Computed values

formula  space group  case  method  remark  result
FePd₂Ni₆  C2/m, #12  (001)-oriented surface, film 10.8 angstroms in thickness  r2SCAN  -  ⟨dNN⟩ 2.435 Å; distance between the top and bottom atomic planes of the slab 9.187 Å; shortest nearest-neighbor distance 2.363 Å
TaNb2Si2  P4/mbm  (100) surface, 10.0 Å film  r2SCAN  -  DOS near EF (about ±0.2 eV) 0.535 states/eV per atom
CaPdBi  -  (100) thin film, roughly 11 angstroms thick, using the ordered phase's crystallographic axes  HSE06  -  calculated bandgap energy 0.00 eV
ordered GaTe₀.₂₅Se₀.₆₂₅S₀.₁₂₅  P1, #1  As_Te (site 2 of 2), 1 out of 4  SOGGA  doubtful: it includes the strain energy of another functional's geometry  substitution energy 0.63 eV
Ga3Al4P6Sb  R3m  neutral Sb-on-P antisite (site 4 of 6), 42-atom cell  r2SCAN0  -  calculated maximum bandgap in the neighbourhood of the Fermi energy 1.364 eV; calculated ε(lowest unoccupied) − ε(highest occupied) 1.364 eV
layered antiperovskite Na₄OI₂  -  (100)-oriented surface, film 4.6 angstroms in thickness  r2SCAN+D4  -  electron affinity 1.82 eV
Hf₄AuC₂P  P6̄m2, #187  (112̄0)-oriented surface, film 6.6 angstroms in thickness  PBEsol  -  DOS near EF (about ±0.2 eV) 0.513 states/eV per atom
In₃Se₂S₂  Imma, #74  -  HSE06  -  volume 25.7 Å³ per atom
K2AlH5  P4/mmm  neutral H vacancy (1-fold site), 32-atom cell  PBEsol  -  net spin magnetisation per cell 1 μ_B; largest atomic spin magnetic moment 0.035 μ_B
NbMoS2Se2  P-6m2  neutral S-on-Mo antisite, 24-atom cell, from the pure elements  r2SCAN+rVV10  doubtful: it includes the strain energy of another functional's geometry  defect formation energy 4.81 eV
ordered Mg₀.₄Hg₀.₆Te₀.₅S₀.₃Se₀.₂  C2, #5  -  PET-OMAD-S+D3(BJ) (machine-learned potential)  -  highest zone-center phonon frequency of the computed cell 345.6 cm⁻¹; E_mix (ref. Mg₂Hg₃S₄Se and Mg₂Hg₃Te₄Se, both I4̄m2) 26.66 meV per atom
HgTcF₆  C2/m, #12  -  r2SCAN+D3(BJ)  -  DOS near EF (about ±0.4 eV) 0.833 states/eV per atom